compound, system, functional, result
SiH₃SiH₂SiH₂ on the Si-terminated PtSi(011) surface (axes b < a < c) with a precoverage of 5.1 F per nm², 1.58 nm² cell, rev-vdW-DF2, "shortest interfacial Si–Pt bond, adsorbate Si to surface Pt 2.50 angstrom; longest silicon-hydrogen bond length in the adsorbate 1.51 angstrom; length of the Si–Si bond in the adsorbed state 2.35 angstrom"
SiF/Pt(111) adsorption system, -, rev-vdW-DF2, "shortest interfacial Si–Pt bond, adsorbate Si to surface Pt 2.29 angstrom; intra-adsorbate F–Si bond length 1.59 angstrom"